First-principles data

| Crystal | Space group | System | Theory | Remark | Result |
|---|---|---|---|---|---|
| LaCu2Ga3 | P6/mmm | Hg substituting for Ga, 1 in 18 | PET-MAD-S 1.6 (machine-learned potential) | - | substitutional energy 0.6 eV |
| Ge10Si5C | Pm | In substituting for Ge (site 3 of 10), 1 in 20 | r²SCAN | - | substitutional energy 0.7 eV |
| Cr2MgTe4 | I41/amd | - | GGA-PBEsol | - | maximum site-projected spin moment 3.089 Bohr magnetons |
| Y4CSn2(1 0 0) surface | I4/mmm | 7.1 Å film | HSE | doubtful: it includes the strain energy of another functional's geometry | surface energy 1.2 J/m^2 |
| AgScTe2O8(0 1 0) surface | Cmmm | 7.1 Å film | HSE | - | electron affinity (EA) 5.6 eV |
| W6V2CN7 | P3m1 | - | rev-vdW-DF2 | - | DOS near EF (about ±0.4 eV) 0.447 states/eV per atom |
| RhIrBaP2 | I-4m2 | neutral vacancy on the iridium sublattice (V_Ir), 25-atom cell | HSE | - | DOS near EF (about ±0.4 eV) 0.417 states/eV per atom |
| Ag2AuGaF6 | C2/m | neutral Cu interstitial, 30-atom cell | r²SCAN | - | net spin magnetisation per cell 1 Bohr magnetons; maximum site-projected spin moment 0.444 Bohr magnetons |